With LDA, we obtain for a sheet of molybdenum(IV) telluride (No. 187) (2 layers) a m_h* (harmonic average over directions) of 0.660 m0.
Calculations on Sr3V2O8 (R-3m) with LDA yield a m_h* (harmonic average over directions) of 2.034 m0.
With TASK, we obtain for Ga₂ScAlO₆ (No. 146) a m_h* (harmonic average over directions) of 2.058 m0.
With r2SCAN+D3(BJ), we obtain for a sheet of SrBi2O4 (R-3m) (2 layers) a m_h* (harmonic average over directions) of 1.046 m0.
Calculations on Sn4Ge4SeSTe6 (P-1) with r2SCAN (remark: doubtful: the gap is so narrow that the bands may be inverted) yield a m_h* (harmonic average over directions) of 0.036 m0.
With LDA, we obtain for ordered Cs₀.₅Rb₀.₅NbN₂ (No. 216) (remark: doubtful) a m_h* (harmonic average over directions) of 0.470 m0.
Calculations on ordered Rb₂Al₁.₅In₀.₅Ga (No. 44) with r2SCAN (remark: doubtful: the gap is so narrow that the bands may be inverted) yield a m_h* (harmonic average over directions) of 1.165 m0.
With rev-vdW-DF2, we obtain for BiSb3S2Te4 (Pm) (remark: doubtful: the gap is so narrow that the bands may be inverted) a m_h* (harmonic average over directions) of 0.167 m0.
With r2SCAN, we obtain for ordered Ga₀.₈Al₀.₂P₀.₆As₀.₄ (No. 160) a m_h* (harmonic average over directions) of 0.200 m0.
Calculations on CsRbTe₃ (No. 36) with vdW-DF-cx yield a m_h* (harmonic average over directions) of 0.547 m0.
With LDA, we obtain for Rb2OsO2F4 (C2/m) (remark: doubtful) a m_h* (harmonic average over directions) of 7.944 m0.
With r2SCAN+D4, we obtain for ordered Cd₀.₄Zn₀.₆S₀.₄Se₀.₆ (No. 160) a m_h* (harmonic average over directions) of 0.410 m0.